BaSrIr<sub>4</sub>CuSb<sub>3</sub> (I2<sub>1</sub>2<sub>1</sub>2<sub>1</sub>) was studied in r2SCAN meta-GGA, where its mean Ba–neighbor distance (16 nearest neighbors) equals 3.469 Å.